First-principles data

compound & case & theory & remark & result \\
\hline
a-SiO$_2$ (4.1 OH/nm²) & reaction O-H* + Ru(EtCp)2 → O-Ru(EtCp)* + EtCpH (Ru(EtCp)2 = bis(ethylcyclopentadienyl)ruthenium) at a full inhibitor layer of hexamethyldisilazane (bound by SiMe3(NHSiMe3) + H* → SiC3H9* + SiC3H11N; 2.8 per nm²), 1.45 nm² supercell, gas pressure 10 Pa & transition-state theory on optB88-vdW//r²SCAN+rVV10 & not checked against measurements; from a constrained structure, not a true saddle; one patch of a glass that a learned potential made; the final products' energy is unknown; the slab has a lower form; with estimated vibrations & log10 of the site-normalised net rate (s⁻¹) at 150 °C, parallel reactions not considered -58.8; log10 of the site-normalised net rate (s⁻¹) at 250 °C, parallel reactions not considered -48.2; log10 of the site-normalised net rate (s⁻¹) at 350 °C, parallel reactions not considered -41.0 \\
BH3 adsorbed on amorphous HfO2 with 6.7 OH per nm² & coverage 0.84 per nm², intact & RPBE-D3//r²SCAN+rVV10 & not checked against measurements; one small patch, and a learned potential made the glass & E$_{ads}$ (vs. ½ B$_2$H$_6$) -0.59 eV \\